First-principles data

PtCa3As2 in Pnma was studied in r2SCAN+rVV10, where its K_0 equals 57 GPa.